DFT results

compound, symmetry, functional, calculated energy band gap [eV]
Sc2GeSe, R-3m, DFT-HSE06, 0.00
Ta2TiCN2, Ama2, DFT-r2SCAN, 0.00